crystal  case  functional  remark  result
the reaction Ir(CH2CHCH2)3* → Ir(CH2CHCH2)2* + CH2CHCH2* on Ir(111) precovered with 3.7 NH per nm²  1.61 nm² cell  harmonic transition-state theory on RPBE//rev-vdW-DF2  the layer rearranges into a lower form than its reference; counts from the reactant's rearranged layer; the top may be too high, as its layer is in a higher form than the reactant's; the search may have missed a lower arrangement of the layer; DFT didn't follow the whole path; the saddle is mainly another motion than the bond's breaking; may be too fast, as any rise to the separated fragments isn't counted; the reactant is unbound in this method, so this means little  200 °C forward rate constant, log10(k/s⁻¹) 2.7; 300 °C forward rate constant, log10(k/s⁻¹) 4.6; 400 °C forward rate constant, log10(k/s⁻¹) 5.9
loss of one H atom from adsorbed CH₃OH to the Rh(111) surface, leaving CH₃O* and H*, at a fluorine precoverage of 11.9 atoms per nm²  in-plane cell area 1.01 nm²  harmonic transition-state theory on optB88-vdW//rev-vdW-DF2  the same calculation in rev-vdW-DF2 missed its lab check on clean surfaces' barriers  200 °C forward rate constant, log10(k/s⁻¹) -7.3; 300 °C forward rate constant, log10(k/s⁻¹) -3.7; 400 °C forward rate constant, log10(k/s⁻¹) -1.1; lg(k_rev/s⁻¹) at 300 °C, site-normalised, unit coverages 8.5; log10 of the reactive sticking probability at 300 °C, assuming no blocking by the layer -8.2
reaction Ru(cod)(CO)3* → Ru(CO)3* + cod* on Ru(0001) precovered with 7.5 NH per nm²  1.59 nm² cell, cod: 1,5-cyclooctadiene  harmonic transition-state theory on r2SCAN+rVV10//rev-vdW-DF2  the same calculation in rev-vdW-DF2 missed its lab check on clean surfaces' barriers; it may split as it lands; the layer has a lower arrangement that the search missed; only an estimate, as no saddle converged; may be too fast, as any rise to the separated fragments isn't counted  200 °C forward rate constant, log10(k/s⁻¹) -10.4; 300 °C forward rate constant, log10(k/s⁻¹) -5.7; 400 °C forward rate constant, log10(k/s⁻¹) -2.5
the reaction Ni(iPr-amd)2* → Ni(CH3CH(CH3)NC(CH3)NC(CH3)CH3)(iPr-amd)* + H* on Al/Ni-terminated NiAl(110) precovered with 2.4 CH3 per nm²  1.64 nm² cell, iPr-amd: N,N'-diisopropylacetamidinate  harmonic transition-state theory on optB88-vdW//rev-vdW-DF2  the same calculation in rev-vdW-DF2 missed its lab check on clean surfaces' barriers; the barrier may be far too high, as the path may not begin at the reactant's lowest pose; the surface itself rearranges; may be too fast, as any rise to the separated fragments isn't counted  200 °C forward rate constant, log10(k/s⁻¹) 2.3; 300 °C forward rate constant, log10(k/s⁻¹) 4.4; 400 °C forward rate constant, log10(k/s⁻¹) 5.9